r²SCAN-D4//PBE0-D3(BJ) gives the gas-phase reaction SiMe3(OEt) + NH3 → SiMe2(NH2)(OEt) + CH4 a reaction enthalpy at 298 K of -67.5 kJ/mol.
ωB97M-V//PBE0-D3(BJ) gives the gas-phase reaction Ru(dmpd)2 → Ru(CH3C(CH2)CHC(CH2)CH2) + Hdmpd (Hdmpd: 2,4-dimethyl-1,3-pentadiene, dmpd: 2,4-dimethylpentadienyl) (remark: not checked against measurements) a reaction enthalpy at 298 K of 398.5 kJ/mol.